| Formula | Case | Method | Remark | Result |
|---|---|---|---|---|
| MoO2Br2 adsorbed on NH-precovered Mo(110) with 10.7 NH per nm² | surface cell area 1.12 nm² | optB88-vdW//rev-vdW-DF2 | the same calculation in rev-vdW-DF2 missed its lab check on clean surfaces; the layer rearranges into a higher form than its reference, and a lower one may exist | energy of adsorption (negative = exothermic) -2.88 eV |
| IrF5 adsorbed on the Ir (211) facet | - | rev-vdW-DF2 | this method missed its lab check | energy of adsorption (negative = exothermic) -4.46 eV; formation energy referenced to solid Ir and gas-phase HF and H2 1.87 eV |
| SiMe4 adsorbed on a free monolayer of MoS2 | adsorbed without dissociation, 0.72/nm² | HSE06-D3//r2SCAN+rVV10 | not checked against measurements | adsorption energy, defined as E(adsorbate/surface) − E(surface) − E(free adsorbate) -0.53 eV |
| RuO4 on NH-terminated TiN(111), with 1 ML NH in the next-layer N sites | adsorbed without dissociation, 1.08/nm² | RPA@PBEsol//r2SCAN+rVV10 | not checked against measurements; an idealized termination; a bond of the surface opens | adsorption energy, defined as E(adsorbate/surface) − E(surface) − E(free adsorbate) -2.43 eV |